First-principles data

* Mn2SbAs [P-6m2, #187]: r²SCAN magnetisation 1.11 T, spin polarisation at Fermi level 5 %
* Na3LaSm2Se6 [C2/m, #12]: r2SCAN+rVV10 (remark: 4f levels left out) theoretical band gap 2.24 eV
* La3Ir4Sn13 [Pm-3n]: r²SCAN states at the Fermi level per eV per atom of its element (La 5d) 0.37, states at the Fermi level per eV per atom of its element (La 4f) 0.099, states at the Fermi level per eV per atom of its element (Ir 5d) 0.20, states at the Fermi level per eV per atom of its element (Sn 5s) 0.045, states at the Fermi level per eV per atom of its element (Sn 5p) 0.29
* Ba3Mn2MoO9 [P-3m1, #164]: HSE06 sizes of the largest moments within atomic spheres (Mn) 3.56 μB
* CrIr4Ga3 [P4/mmm, #123]: r²SCAN volume 13.8 Å³ per atom
* BaPt2Ge2 [Cmcm, #63]: r²SCAN formation energy -0.83 eV per atom
* Nd2(C2O4)3·6H2O [P-1, #2]: HSE06 (remark: 4f levels left out) theoretical band gap 4.92 eV
* SrMgPd [P-62m, #189]: r²SCAN electrons per atom (filled shells, Pd 4d) 9.7, band centre from the Fermi level (filled shells, Pd 4d) -2.88 eV
* MnAs4 [C2/m]: r²SCAN nearest neighbours (As–As) 2.44 Å, nearest neighbours (Mn–As) 2.56 Å
* Pd2In2Sn [Pmmn]: r²SCAN formation energy -0.46 eV per atom
* EuZnH4 [Pnma, #62]: r²SCAN magnetisation 1.23 T
* Ti6Bi2As [P-62m, #189]: r²SCAN unscreened plasma energy of free electrons 1.79 eV, least unscreened plasma energy over polarisations 1.52 eV, lowest plasmon 17.82 eV, plasmonic quality −ε1/ε2 at 633 nm 0.16, sunlight absorbed by an opaque piece 44 %, daylight through a 10 nm film 29 %